Calculated properties

## Sn at the Σ5 (310)[001] symmetric tilt grain boundary in fcc Rh, one solute atom per 0.91 nm²
PBEsol results
remark: only its sign in r2SCAN was checked against measurements
Rice-Wang change in the work of separation per solute atom (negative if embrittling) (solute at its most stable site on either fracture surface): -1.34 eV

## bcc Mo(110) / C11b Re2Al(103) junction, ordered bottom → top, 6:2 lateral supercell, strained ≤2.8%, close-packed directions in parallel
PBEsol results
remark: the same calculation in r2SCAN missed its lab check; an idealized interface
work of adhesion (between the lower Mo and the upper Re2Al): 6.09 J/m²

## C_Mo in the outermost atomic layer of Mo(100), C displaced from the lattice site after relaxation
BEEF-vdW on rescaled rev-vdW-DF2 geometries results
remark: the same calculation in rev-vdW-DF2 missed its lab check on pure metals; metastable, as the impurity lies lower away from the site
substitution energy (C taken from gaseous CH4 minus 2 H2, Mo returned to solid Mo): 1.01 eV
segregation energy (from the like site 4.6 Å deep, negative if this site is favored): -2.86 eV

## gas-phase protolysis Ni(tmeda)Cl2 + CH3OH → Ni(tmeda)(CH3O)Cl + HCl, tmeda: tetramethylethylenediamine
collision-limit rate theory on PBE0-D3(BJ)//ωB97X-D3(BJ) results
remark: the same calculation in ωB97M-V missed its lab check on rates; no saddle was found, and the real rate may be far lower
log10 of an upper bound on the rate constant in cm³ molecule⁻¹ s⁻¹ (100 °C, high-pressure limit): -24.8
log10 of an upper bound on the rate constant in cm³ molecule⁻¹ s⁻¹ (200 °C, high-pressure limit): -21.7
log10 of an upper bound on the rate constant in cm³ molecule⁻¹ s⁻¹ (300 °C, high-pressure limit): -19.6
log10 of an upper bound on the rate constant in cm³ molecule⁻¹ s⁻¹ (400 °C, high-pressure limit): -18.2

## SiH2(NHtBu)2 adsorbed on amorphous Si3N4 with 4.3 NH2 and 4.3 NH per nm², molecularly adsorbed at 0.43 per nm²
r2SCAN+rVV10 results
remark: one small patch, and a learned potential made the glass; the surface is metastable, as it has a lower form
deformation energy of the surface: 0.02 eV
deformation energy of the adsorbate: 0.03 eV
interaction energy of the deformed adsorbate and surface: -0.98 eV
nonlocal dispersion term of the adsorption energy: -0.61 eV

## polar orthorhombic (space group No. 29) HfO2 with Ca on 3.12% of cation sites, compensating V_O on 1.56% and uncompensated V_O on 1.56% of O sites, 0 GPa, one Hf31CaO62 quasirandom supercell, spatially uniform +P to −P switching, tetragonal pathway
HSE06 on r2SCAN+rVV10 geometries results
computed band gap (at the transition state): 2.60 eV

## gas-phase reaction Hf(MeCp)2Me(OMe) + H2O → Hf(MeCp)2(OH)(OMe) + CH4
r2SCAN-D4//PBE0-D3(BJ) results
remark: not checked against measurements; the barrier from the reactants' complex may be much higher
activation enthalpy at 298 K (one step, from separated reactants): 39.4 kJ/mol

## α-cristobalite SiO2(101) with 4.9 single silanols per nm², Cl atom (in Cl3H2HfO3Zr; bonded to Zr; accepting an H bond from O; one of 3 alike) of the adsorbed product of the step Hf-O-H* + ZrCl4 → Hf-O-ZrCl3* + HCl (earlier: HfCl4 binds at O-H and loses Cl as HCl, then H2O replaces the grafted group's Cl with OH, releasing HCl (three times)), coverage 0.61 per nm²
PBEsol ΔSCF on r2SCAN+rVV10 geometries results
remark: its lab check passed, but had no case like this; the product may have lower forms
core-level Cl 2p3/2 binding energy (from the vacuum level of the adsorbate-free surface, calibrated to one measured line): 204.59 eV

## bare Ru(0001) surface, reaction [C5H7O2]* + Ru(PhEt)(Et-chd) → [C5H7O2]Ru(PhEt)* + Et-chd (Ru(PhEt)(Et-chd) = (1-ethyl-1,4-cyclohexadiene)(ethylbenzene)ruthenium) at a full inhibitor layer of acetylacetone (enol) (bound by Hacac → C5H7O2* + ½ H2; 2.5 per nm²), 1.57 nm² periodic slab model
rev-vdW-DF2//r2SCAN+rVV10 results
remark: not checked against measurements
reaction energy (from the separated reactants to the separated products): 1.34 eV

## SiH3 adsorbed at the (011) face of PtSi with Si termination (axis convention b < a < c)
RPBE//rev-vdW-DF2 results
remark: the same calculation in rev-vdW-DF2 missed its lab check
formation energy (against SiH4(g) and H2(g)): -0.59 eV

## the reaction CH2NH* → CH2N* + H* on Si-terminated IrSi(011) (axes b < a < c)
optB88-vdW//rev-vdW-DF2 results
remark: the same calculation in rev-vdW-DF2 missed its lab check
activation barrier from the adsorbed reactant: 1.08 eV
energy of the transition state relative to the gas-phase reactant: -0.55 eV

## C DB with three Si nearest neighbours near the interface of SiO2/4H-SiC, polar faces, 0.8 Å into the 4H-SiC from interface 2, the C face, (000-1), of 4H-SiC against SiO2, total charge 0, reaction: C• + HF → C-F + H
HSE06 + transition-state theory with a kT/h prefactor results
remark: one path at one site in one model; not checked against measurements
log10 of the zero-point-corrected forward rate per second (at 125 °C): -27.1
log10 of the zero-point-corrected forward rate per second (at 400 °C): -10.5
log10 of the zero-point-corrected reverse rate per second (at 125 °C): 2.2
log10 of the zero-point-corrected reverse rate per second (at 400 °C): 6.8

## *CCCH2CH(O)O + *O → *CCCHCH(O)O + *OH on W(110)
r2SCAN+rVV10//rev-vdW-DF2 results
remark: not checked against measurements
reaction energy (each species adsorbed separately): 1.42 eV

## amorphous InGaZnO4 cooled from the melt at 270 K/ps, O atom (bonded to 2 In and 1 Ga; 2.73 Å from the defect) at an O vacancy holding two H (charge 0; as two H on metals; the missing O was bonded to 2 In and 2 Ga; nearest metals Ga at 1.8 Å, In at 2.1 Å, Ga at 2.4 Å, In at 2.5 Å and In at 3.6 Å)
r²SCAN results
remark: not checked against measurements; a learned potential made the glass; with the core hole its sign may differ
initial-state O 1s binding-energy shift (relative to its element's mean in the defect-free film): 0.28 eV
initial-state O 1s binding-energy shift (relative to the same atom without the defect): 0.02 eV

## InAs (F-43m) with Cd replacing 3.12% of the In atoms (5.6×10²⁰ cm⁻³), ordered doping with neutral centers, lattice parameters constrained to undoped r2SCAN+rVV10 values, excluding spin-orbit coupling
HSE06 on r2SCAN geometries results
remark: this method missed its lab check
computed change in the band gap (undoped host with as many holes in jellium): -0.008 eV
rise of the absorption edge (undoped host with as many holes in jellium): 0.382 eV
optical effective mass (undoped host with as many holes in jellium): 0.449 m_e
unscreened plasma energy (undoped host with as many holes in jellium): 1.31 eV

## 5-coordinated surface site of ScF3 (100), reaction Sc* + F* + HI(g) → ScI* + HF(g) at a top Sc atom (originally bonded to 5 F), in-plane supercell area: 1.62 nm2
r2SCAN+rVV10 results
remark: not checked against measurements
reaction energy of the ligand's uptake: 0.00 eV

## amorphous indium gallium zinc oxide with an atomic ratio of In:Ga:Zn = 1:1:2, O atom (bonded to 1 In, 1 Ga and 2 Zn at 1.86 to 2.21 Å), defect-free quenched configuration #6
r2SCAN with semicore states results
remark: such values missed their lab check; a learned potential made the glass
quadrupole coupling C_Q of ¹⁷O: 3.47 MHz

## bare amorphous HfO2, reaction Hf(CH3COO)* + CH3COOH(g) → Hf(CH3COO)2* + H* (on O) at a top Hf atom (originally bonded to 5 O), 1.19 nm² cell
rev-vdW-DF2//r2SCAN+rVV10 results
remark: not checked against measurements; a state may be metastable; one patch of a glass that a learned potential made
reaction energy of the ligand's uptake: -1.58 eV

## otherwise H-terminated Si(110), band of the wag of NH2 bonded to Si (mixed with the motion of the slab's own bonds; one mode per cell) at the reacting site after the step NH3(g) → NH2* + H* (at two bonded surface atoms (bare Si and bare Si)), slab model with a cell area of 1.3 nm²
PBEsol results
remark: the product may have lower forms
harmonic wavenumber: 444 cm-1

## cyclo[CH(O)CHCHCHCHCH]* → C6H6* + O* on Ir(211)
harmonic transition-state theory on optB88-vdW//rev-vdW-DF2 results
remark: the same calculation in rev-vdW-DF2 missed its lab check on barriers
log10 of the forward rate constant in s⁻¹ (200 °C): 3.2
log10 of the forward rate constant in s⁻¹ (300 °C): 4.9
log10 of the forward rate constant in s⁻¹ (400 °C): 6.1
log10 of the backward rate constant in s⁻¹ (300 °C, per site at unit coverages): -5.3

## aqueous [Ni(C5H7O2)(H2O)4]⁺, octahedral, triplet, ligand bound by 2 carbonyl O; ligand, in any protonation state: acetylacetonate
ωB97M-V/SMD//B3LYP-D4 with 12 explicit outer waters results
total intrinsic atomic orbital charge on the outer waters: 0.20 e

## amorphous indium gallium zinc oxide with an atomic ratio of In:Ga:Zn = 1:3:2, Zn atom (bonded to 6 O; to 4 O without the defect; 3.70 Å from the defect) at an O vacancy (charge +2; the missing O was bonded to 1 In, 1 Ga and 1 Zn; nearest metals Zn at 1.7 Å, Ga at 2.0 Å, In at 2.3 Å, Ga at 2.6 Å and Ga at 2.8 Å)
r²SCAN results
remark: not checked against measurements; a learned potential made the glass; without the cell's charged background, about 0.2 eV higher per unit of positive charge; with the core hole its sign may differ
initial-state Zn 1s binding-energy shift (relative to its element's mean in the defect-free film): 0.60 eV
initial-state Zn 1s binding-energy shift (relative to the same atom without the defect): 0.06 eV

## bare TiN(100), reaction MoO2Cl2 → MoO2Cl* + Cl* at a full inhibitor layer of hexafluoroacetylacetone (enol) (bound by Hhfac → C5HO2F6* + ½ H2; 2.8 per nm²), 1.78 nm² cell
rev-vdW-DF2//r2SCAN+rVV10 results
remark: not checked against measurements; an unconfirmed saddle
transition-state energy (relative to the separated reactants): 0.75 eV
shift of the transition-state energy by the inhibitor (inhibited less uninhibited surface, each at its best site): 4.00 eV

## cubic BAs (F-43m), vacancy of As next to a vacancy of B, in its lowest form at each charge
HSE06 results
remark: not checked against measurements
relaxation volume (charge +1, Fermi level at the valence band top): 1.5 Å³
relaxation volume (charge +1, Fermi level at the conduction band bottom): 0.4 Å³
slope of the formation energy with tensile biaxial strain in the (001) plane (charge +1, Fermi level at the valence band top): -20 meV/%
slope of the formation energy with tensile strain under uniaxial stress along [110] (charge +1, Fermi level at the valence band top, minimum over orientations): -24 meV/%
slope of the formation energy with tensile strain under uniaxial stress along [110] (charge +1, Fermi level at the valence band top, maximum over orientations): 4 meV/%

## amorphous indium-zinc oxide (1:3 In:Zn), Zn atom (bonded to 4 O; 2.43 Å from the defect) at an O vacancy holding two H (charge +2; as one H on metal and a hydroxyl; the missing O was bonded to 1 In and 3 Zn; nearest metals Zn at 2.0 Å, Zn at 2.3 Å, Zn at 2.4 Å, In at 2.4 Å and Zn at 3.2 Å)
r²SCAN results
remark: not checked against measurements; a learned potential made the glass; without the cell's charged background, about 0.2 eV higher per unit of positive charge; with the core hole its sign may differ
initial-state Zn 1s binding-energy shift (relative to its element's mean in the defect-free film): 0.07 eV
initial-state Zn 1s binding-energy shift (relative to the same atom without the defect): 0.24 eV

## surface reaction CH3NHCH_ads → CH3NHC_ads + H_ads on single-crystal Cu(111)
harmonic transition-state theory on rev-vdW-DF2 results
remark: this method missed its lab check on barriers
log10 of the forward rate constant in s⁻¹ (200 °C): 6.2
log10 of the forward rate constant in s⁻¹ (300 °C): 7.3
log10 of the forward rate constant in s⁻¹ (400 °C): 8.1
log10 of the backward rate constant in s⁻¹ (300 °C, per site at unit coverages): 7.5

## aqueous cleavage of the Sn-O bond of Sn(OH)3-OIn(OH)2(H2O) (a cluster model of an oxide of In, Ga, Zn or Sn, such as IGZO or ITO) by HF with H3O⁺, with 3 extra waters treated explicitly, 1 mol L⁻¹ preassembled etchant, metal first coordinates the incoming group
PBE0-D3(BJ)/SMD//B3LYP-D4 results
remark: this method missed its lab check; includes the metal's uptake of water; the metal may hold too few waters; forms with a further bridge, which can be much lower, were left out
Gibbs energy of the reactant complex relative to the separated reactants (25 °C): -130.2 kJ/mol
Gibbs energy of the first transition state relative to the separated reactants (Sn-F forms, 25 °C): -104.5 kJ/mol
Gibbs energy of the intermediate relative to the separated reactants (with the bond whole and a new group other than water on the metal, 25 °C): -157.1 kJ/mol
Gibbs energy of the second transition state relative to the separated reactants (Sn-O breaks, 25 °C): -106.1 kJ/mol
Gibbs energy of the product complex relative to the separated reactants (25 °C): -118.1 kJ/mol

## amorphous indium gallium zinc oxide with an atomic ratio of In:Ga:Zn = 2:1:1, O atom (bonded to 2 In and 2 Zn; 2.37 Å from the defect) at an O vacancy (charge +2; the missing O was bonded to 2 In and 1 Zn; nearest metals In at 2.2 Å, Zn at 2.4 Å, In at 2.4 Å, In at 3.1 Å and Zn at 3.2 Å)
LAK on r2SCAN geometries results
remark: such values missed their lab check; a learned potential made the glass
quadrupole coupling C_Q of ¹⁷O: 2.73 MHz

## Al(CH3)2Cl* dissociation to Al(CH3)Cl* + CH3* on Al3Ta(110)-Al
r2SCAN+rVV10//rev-vdW-DF2 results
remark: the same calculation in rev-vdW-DF2 missed its lab check; the saddle has no imaginary mode on a rigid slab
activation barrier from the adsorbed reactant: 0.47 eV
energy of the transition state relative to the gas-phase reactant: -1.23 eV

## 4H phase of KNbO3, at equilibrium lattice parameters
r2SCAN+rVV10 results
remark: not checked against measurements; the 4H hexagonal cell's phonons weren't tested
energy relative to the perovskite phase: 526.3 meV per formula unit

## reaction ring-C6* → chain-C6* on Al/Ir-terminated IrAl(110), chain-C6: a chain of bare carbon atoms, ring-C6: a ring of bare carbon atoms
rev-vdW-DF2 results
remark: not checked against measurements
reaction energy (each species adsorbed separately): -0.82 eV

## saturated AlN(10-10) with one Al–NH2 bond per topmost Al and one N–H bond per topmost N, band of the antisymmetric Al-N stretch of NH bonded to three Al (mixed with the skeletal bend at NH bonded to three Al; skeletal bend at Al bonded to four N; 9 modes per cell), slab model with a cell area of 0.9 nm²
rev-vdW-DF2 results
remark: not checked against measurements
infrared intensity (per cell, field normal to the surface): 3.4 km/mol